Be3WN4 in Pmn21, temperature: 300, mass of: W, mass: 14.0 | Boltzmann equation in r2SCAN, with W's mass set to 14 | relative coherence contribution to the lattice thermal conductivity at 300 K (BTE, r2SCAN, one element's mass changed): 1.00 % | r2SCAN BTE 4ph share of heat-carrying phonon scattering at T = 300 K with mass substitution on one element: 9.0 % | κ-weighted median phonon MFP at 300 K with mass substitution on one element (Boltzmann transport, r2SCAN meta-GGA): 55.4 nm | κph,a (300 K, r2SCAN BTE, modified mass for one atomic species): 66.71 W/(m·K) | b-direction κph at 300 K from the Peierls–Boltzmann equation at the r²SCAN level, with one element assigned a different atomic mass: 61.86 W/(m·K) | phonon thermal conductivity in the c direction at 300 K from the BTE with r2SCAN force constants and one element assigned a different mass: 73.42 W/(m·K)